Crystal  Case  Method  Remark  Mg dopant segregation energy from the center of the film (negative favors segregation) [eV per Mg]
freestanding ZrO2 membrane with (101) faces and 6 cation layers, derived from the tetragonal P42/nmc polymorph  indexing cell: 3.6 × 3.6 × 5.2 Å, surfaces: bare, defects per 45 Å² cell: 1 Mg_Zr and 1 V_O, dopant position: outermost cation layer  LDA on r2SCAN+rVV10 geometries  the same calculation in r2SCAN+rVV10 missed its lab check; the doped film is only metastable with the dopants in the middle; includes a rearrangement of a face with the dopants in the middle  -1.067